Crystal & Case & Functional & Remark & Result \\
\hline
the reaction CH3C(C)CHC(CH3)CHO* + O* → CH3C(C)CHC(CH3)CO* + OH* on Ru(0001) & - & rev-vdW-DF2 & a lower path, on which other bonds change too, may exist & C-H distance in the transition state (breaking bond) 1.58 Å; H-O distance in the transition state (forming bond) 1.40 Å; magnitude of the transition state's imaginary frequency (rigid slab) 1522 cm-1; net Bader charge on the adsorbate in the transition state -1.79 e; zero-point correction to the forward barrier -0.21 eV \\
CH$_{2}$CHC(a) → CHCHC(a) + H(a) on TiN(100)-N/Ti & - & rev-vdW-DF2 & - & C-H distance in the transition state (breaking bond) 1.54 Å; magnitude of the transition state's imaginary frequency (rigid slab) 1178 cm-1; net Bader charge on the adsorbate in the transition state -0.44 e; zero-point correction to the forward barrier -0.12 eV \\
splitting of adsorbed CH into adsorbed carbon and adsorbed H on Si-terminated NiSi$_{2}$(111) & - & rev-vdW-DF2 & - & C-H distance in the transition state (breaking bond) 1.95 Å; magnitude of the transition state's imaginary frequency (rigid slab) 727 cm-1; net Bader charge on the adsorbate in the transition state -1.98 e; zero-point correction to the forward barrier -0.15 eV \\
the reaction CH3CH2I* → CH3CHI* + H* on Cu(111) & - & rev-vdW-DF2 & - & C-H distance in the transition state (breaking bond) 1.63 Å; magnitude of the transition state's imaginary frequency (rigid slab) 917 cm-1; net Bader charge on the adsorbate in the transition state -0.17 e; zero-point correction to the forward barrier -0.20 eV \\
CH$_{3}$C(CH)NCCH(a) → CH$_{3}$C(C)NCCH(a) + H(a) on CoSi(100)-Co/Si & - & rev-vdW-DF2 & - & C-H distance in the transition state (breaking bond) 1.72 Å; magnitude of the transition state's imaginary frequency (rigid slab) 598 cm-1; net Bader charge on the adsorbate in the transition state -1.82 e; zero-point correction to the forward barrier -0.17 eV \\
reaction between adsorbed acetylacetonate and adsorbed atomic oxygen forming CH$_{3}$C(O)CC(CH$_{3}$)O* and OH* on Ir(211) & acac: acetylacetonate & rev-vdW-DF2 & a much lower path may exist & C-H distance in the transition state (breaking bond) 1.32 Å; H-O distance in the transition state (forming bond) 1.40 Å; magnitude of the transition state's imaginary frequency (rigid slab) 1090 cm-1; net Bader charge on the adsorbate in the transition state -1.02 e; zero-point correction to the forward barrier -0.11 eV \\
reaction Rh(acac)(CO)2* + O* → Rh(CH3C(O)CHC(CH2)O)(CO)2* + OH* on Rh(111) precovered with 5.1 O per nm² & 1.57 nm² cell, acac: acetylacetonate & rev-vdW-DF2 & - & C-H distance in the transition state (breaking bond) 1.47 Å; H-O distance in the transition state (forming bond) 1.15 Å; magnitude of the transition state's imaginary frequency (rigid slab) 889 cm-1; net Bader charge on the adsorbate in the transition state -0.80 e; zero-point correction to the forward barrier -0.15 eV \\
the reaction CH2CHCH2* → CH2CHCH* + H* on Si-terminated CoSi2(111) & - & rev-vdW-DF2 & the barrier may be too low, as DFT didn't follow the whole path & C-H distance in the transition state (breaking bond) 1.62 Å; magnitude of the transition state's imaginary frequency (rigid slab) 755 cm-1; net Bader charge on the adsorbate in the transition state -0.84 e; zero-point correction to the forward barrier -0.15 eV \\